Simulation summary

La6AsTe3S2 (No. 12), (131) face, terminated by 3 La, with AsTe3S2 beneath; r2SCAN+rVV10; direction-averaged surface stress (tensile positive) 1.1 N/m
Li2B10H10 (No. 181), (0001) face, terminated by 2 H, with Li beneath; DFT (r2SCAN); direction-averaged surface stress (tensile positive) 0.0 N/m
KTe3O6F (No. 148), (01-12) face, Te-terminated, with O beneath; DFT (r2SCAN); direction-averaged surface stress (tensile positive) -0.3 N/m
Y2MgZn4 (No. 12), (001) face, terminated by half a layer of Mg, with Y beneath; DFT (r2SCAN); direction-averaged surface stress (tensile positive) 0.9 N/m
SmSbTe (P4/nmm), (100) surface, ending in SmSbTe over SmSbTe; r2SCAN+rVV10; direction-averaged surface stress (tensile positive) 0.6 N/m
C15 HfNi2 (Fd-3m), (110) surface, ending in half a plane of Ni over HfNi; DFT (r2SCAN); direction-averaged surface stress (tensile positive) 0.8 N/m
TbCu4In (No. 216), (100) face, terminated by half a layer of Tb, with 2 Cu beneath; DFT (r2SCAN); direction-averaged surface stress (tensile positive) 1.4 N/m
Ca6NbO8 (No. 225), (111) face, terminated by half a layer of Ca, with O beneath; DFT (r2SCAN); direction-averaged surface stress (tensile positive) -0.1 N/m
CaAu3Ga (No. 205), (111) face, terminated by 3 Au, with 3 Ga beneath; DFT (r2SCAN); direction-averaged surface stress (tensile positive) 0.6 N/m
SrMgAu2Ga2 (P-3m1), (10-10) surface, ending in half a plane of SrMg over AuGa; DFT (r2SCAN); direction-averaged surface stress (tensile positive) 0.7 N/m
Ag2RuO2F4 (No. 12), (001) face, O-terminated, with Ag beneath; r2SCAN+rVV10; direction-averaged surface stress (tensile positive) -0.3 N/m
Y3Zr3CuTe2 (No. 189), (10-10) face, Y-terminated, with Te beneath; DFT (r2SCAN); direction-averaged surface stress (tensile positive) 0.3 N/m